- A15 Nb3Ga, (111) surface: DFT-PBEsol work function φ 3.92 eV
- CuAl2-type Ta2Ni [I4/mcm], (100) surface, no spin: DFT-r2SCAN work function φ 3.67 eV
- ThAlSi2 [P-3m1], (10-13) surface: DFT-r2SCAN work function φ 3.96 eV
- Mn3Pt [P63/mmc], (10-13) surface: DFT-r2SCAN work function φ 4.10 eV